DFT results

When an N dangling bond (backed by two Al and one Ga) with added F near the interface of SiO2 on the polar faces of Al0.25Ga0.75N (1.0 Å into the Al0.25Ga0.75N from interface 2, the N face, (000-1), of Al0.25Ga0.75N against SiO2) is calculated with TASK (remark: one site in one model; a lower structure may be missing; the passivant doesn't stay bonded at the defect; the defect moves or rebonds away from this site; the same calculation in HSE06 missed its lab check), the 0/-1 CTL relative to the Al$_{0.25}$Ga$_{0.75}$N VBM is 1.25 eV and the -1/-2 CTL relative to the Al$_{0.25}$Ga$_{0.75}$N VBM is 1.84 eV.